DFT results

DFT (LDA) predicts that ordered Sn0.625Ge0.375O [P4mm] (P4mm-ordered, unlike-pair fraction 17%) (remark: doubtful: it includes the strain energy of another functional's geometry) has an energy relative to the P4mm order with 50% unlike pairs of 2.810 meV/atom.